DFT results

r²SCAN+rVV10 run on GaAlSb2 in P-4m2, Sn on Ga's site, an ordered alloy finished: Bader charge of the Sn atom (defect charge +1) = 0.40 e